Calculated properties

1. MgPd2Au (Fm-3m): r²SCAN Pd 4d orbital occupancy per atom 9.6, DOS-weighted average of E − EF over occupied Pd 4d states -2.65 eV, Au 5d orbital occupancy per atom 9.8, DOS-weighted average of E − EF over occupied Au 5d states -4.35 eV
2. La2Pd8P (Amm2): r²SCAN P 3p orbital occupancy per atom 3.5, DOS-weighted average of E − EF over occupied P 3p states -4.71 eV
3. C16H13Br4N (P-1): r2SCAN+rVV10 Br 4p orbital occupancy per atom 5.0, barycentre of the filled part of the Br 4p band referenced to the valence band edge Ev -2.95 eV
4. VSe2 (R-3m): r2SCAN+rVV10 V 3d orbital occupancy per atom 3.8, DOS-weighted average of E − EF over occupied V 3d states -2.52 eV, Se 4p orbital occupancy per atom 4.4, DOS-weighted average of E − EF over occupied Se 4p states -3.26 eV
5. ordered SrCu2As0.5P1.5 (P-4m2): r²SCAN P 3p orbital occupancy per atom 4.3, DOS-weighted average of E − EF over occupied P 3p states -3.40 eV
6. Y3Au4Al2 (Amm2): r²SCAN Y 4d orbital occupancy per atom 2.1, DOS-weighted average of E − EF over occupied Y 4d states -2.65 eV, Au 5d orbital occupancy per atom 9.5, DOS-weighted average of E − EF over occupied Au 5d states -5.25 eV, Al 3p orbital occupancy per atom 2.5, DOS-weighted average of E − EF over occupied Al 3p states -2.96 eV
7. Y2ScRu2 (Immm): r²SCAN Y 4d orbital occupancy per atom 1.9, DOS-weighted average of E − EF over occupied Y 4d states -1.84 eV, Sc 3d orbital occupancy per atom 1.7, DOS-weighted average of E − EF over occupied Sc 3d states -1.67 eV, Ru 4d orbital occupancy per atom 7.6, DOS-weighted average of E − EF over occupied Ru 4d states -1.76 eV
8. YFeAl4 (Pmma): r²SCAN Y 4d orbital occupancy per atom 2.2, DOS-weighted average of E − EF over occupied Y 4d states -2.28 eV, Fe 3d orbital occupancy per atom 7.1, DOS-weighted average of E − EF over occupied Fe 3d states -1.78 eV, Al 3p orbital occupancy per atom 2.2, DOS-weighted average of E − EF over occupied Al 3p states -3.41 eV